Computed values

a (001) superlattice of rutile TiO2 and SiO2, 3 and 3 cation planes in turn, stress-free, space group Amm2, the ideal rutile cell's axes a ≤ b | DFT (PBEsol) (remark: not checked against measurements; undoped rutile TiO2 comes out much too soft) | mean polar displacement of Ti along a 0.115 Å | mean polar displacement of Ti along b 0.115 Å | mean polar displacement of Ti along c 0.000 Å
Ca2Ir2Si (C2/c), r2SCAN structure, axes b < c < a | DFT (PBEsol) | product ρλ of resistivity and mean free path (constant mean free path, from the conductivity's mean over directions) 38.4 ×10⁻¹⁶ Ω m²
interface model of orthorhombic Hf0.5Zr0.5O2(100) on a-SiO2, Hf atom (bonded to 7 O at 1.94 to 2.53 Å and 1 H at 2.01 Å; bonded to the added H; 1.5 Å into the orthorhombic Hf0.5Zr0.5O2 from the interface) at interstitial H (charge -1; 3.4 Å into the orthorhombic Hf0.5Zr0.5O2 from the interface) in a stack | HSE06 ΔSCF (remark: atoms' shifts narrowly missed their lab check; one small model of the interface; the alloy is an ordered stand-in; the frozen core made Hf's shifts 21% too large in test molecules) | core-level Hf 4f binding-energy shift (relative to the same atom without the defect) -0.50 eV
indium gallium zinc oxide (R3m, no. 160), substitutional platinum impurity at the zinc site (PtZn) | HSE06 hybrid DFT (remark: a further charge may be stable) | lowest stable charge 0.00 e
W-substitutional Ti in freestanding ML 2H-WS2 | HSE06 hybrid DFT (remark: the spin is unsure; may be a broken-symmetry spin state; such sites, shapes and spins missed their lab check) | net spin moment (charge 0) 0.0 μB
wurtzite AlN with Lu on 8.33% of the cation sites, (0001) film at +3% biaxial strain, one quasi-random Al44Lu4N48 cell, single domain | r2SCAN+rVV10 (remark: not checked against measurements) | elastic constant C11 322 GPa | elastic constant C12 106 GPa | elastic constant C13 111 GPa | elastic constant C33 254 GPa | elastic constant C44 125 GPa
Ti(NH)Cl3(ad) → Ti(HCl)NCl2(ad) on TiN(100) (N/Ti-terminated) | harmonic transition-state theory on optB88-vdW//rev-vdW-DF2 (remark: the same calculation in rev-vdW-DF2 missed its lab check on barriers; a bond is so stretched that an adsorbate may be little more than its pieces) | log10 of the backward rate constant in s⁻¹ (300 °C) 11.6
nitrogen-on-oxygen substitutional defect in amorphous indium-gallium-zinc oxide (In:Ga:Zn molar ratio of 5:1:3), mean over sites | HSE06 (relaxed in HSE06) (remark: a learned potential made the glass; not checked against measurements, and a related check on crystals missed; the sites that gave a value needn't be typical) | reaction energy of filling the O vacancy (negative if favourable) (from ½N2, charge +2 when empty and -1 when filled, Fermi level at the conduction band minimum) 1.17 eV